Sr2ZnP2 (strontium zinc phosphide) (space group Cmc2_1, orthorhombic) by r2SCAN+rVV10 and r2SCAN → elastic constant (C44) 27.3 GPa, elastic constant (C55) 43.1 GPa, elastic constant (C66) 42.0 GPa
AgAlGeS4 (space group I-4) by r2SCAN meta-GGA (remark: signs depend on the cell's orientation) → piezoelectric strain coefficient (d14) -5.9 pC/N, piezoelectric strain coefficient (d15) -4.3 pC/N, piezoelectric strain coefficient (d31) 0.2 pC/N, piezoelectric strain coefficient (d36) -8.8 pC/N
wurtsalt ZnZrN2 by r2SCAN meta-GGA → highest phonon frequency 735 cm-1, highest longitudinal phonon frequency at gamma 735 cm-1, mean phonon frequency 340 cm-1, Debye temperature of the mean phonon frequency 651 K, widest phonon gap 60 cm-1, zero point energy 63.1 meV/atom
α-BaAlF5 by r2SCAN meta-GGA (remark: without LO-TO splitting) → highest zone-center phonon 703 cm⁻¹
MgPt5As (magnesium platinum arsenide) (space group P4/mmm, tetragonal) by PBEsol with spin–orbit coupling → phonon energy below which half of the resistivity at 77 K lies 11 meV
CaAl2Te4 (calcium aluminum telluride) (space group P4/nbm, tetragonal) by HSE06 hybrid DFT → electronic permittivity 7.08, refractive index 2.66, birefringence 0.272, reflectance below the gap 0.206, electronic polarisability 35.0 Å³ per formula unit
YAgTe2 (space group P3m1), at 300 K by r2SCAN+rVV10 → lattice thermal conductivity within one 100 nm grain (a) 0.79 W/(m K), lattice thermal conductivity within one 100 nm grain (b) 0.79 W/(m K), lattice thermal conductivity within one 100 nm grain (c) 0.47 W/(m K)
BaAl4O7 (barium aluminum oxide) (space group Pmn2_1, orthorhombic) by r2SCAN meta-GGA (remark: without LO-TO splitting) → highest zone-center phonon 971 cm⁻¹
Ni2ScAsO6 (space group R3, rhombohedral) by r2SCAN+U and HSE06 → elastic constant (C11) 345 GPa, elastic constant (C12) 150 GPa, elastic constant (C13) 131 GPa, elastic constant (C33) 324 GPa, elastic constant (C44) 110 GPa, elastic constant (C14) -3.6 GPa
CuRuTeO6 (space group C2/c, monoclinic), at T = 600 K by r2SCAN meta-GGA → frequency below which heat is carried in 100 nm grains (50%) 75 cm-1, frequency below which heat is carried in 100 nm grains (90%) 260 cm-1
SrLa2Se4 (strontium lanthanum selenide) (space group Fd-3m, cubic) by r2SCAN+rVV10 → highest phonon frequency 213 cm-1, highest longitudinal phonon frequency at gamma 213 cm-1, mean phonon frequency 115 cm-1, Debye temperature of the mean phonon frequency 221 K, widest phonon gap 0 cm-1, zero point energy 21.4 meV/atom
SrVHO2 (space group P4/mmm, tetragonal) by r2SCAN meta-GGA (remark: without LO-TO splitting) → highest zone-center phonon 1426 cm⁻¹
VF2 (vanadium fluoride) (space group P4_2/mnm, tetragonal) by r2SCAN+U → rms displacement along one axis at 298 K (V) 0.078 Å, rms displacement along one axis at 298 K (F) 0.108 Å
double perovskite Sr2CaTeO6, at T = 600 K by r2SCAN meta-GGA → lattice thermal conductivity (a) 1.5 W/(m K), lattice thermal conductivity (b) 1.4 W/(m K), lattice thermal conductivity (c) 1.6 W/(m K)
Sr2AgCuO4 (strontium silver copper oxide) (space group P4/mmm, tetragonal), at T = 300 K by r2SCAN meta-GGA (remark: metallic, and in good metals electrons carry most of the heat; the lattice part leaves out scattering by electrons, so may be too high) → lattice thermal conductivity 5.0 W/(m K), isotopically pure lattice thermal conductivity 5.0 W/(m K), lattice thermal conductivity in 100 nm grains 4.0 W/(m K), lattice thermal diffusivity 1.9 mm²/s, isochoric heat capacity 2.58 MJ/(m³ K), heat capacity weighted anharmonic linewidth percent of frequency 3.2
Ca2SnO4 (calcium tin oxide) (space group Pbam, orthorhombic), free carriers (electrons) by HSE06 with spin–orbit coupling → Seebeck coefficient at 300 K (doping 1e+18 per cm³) -371 μV/K, Seebeck coefficient at 300 K (doping 1e+19 per cm³) -183 μV/K, Seebeck coefficient at 300 K (doping 1e+20 per cm³) -54 μV/K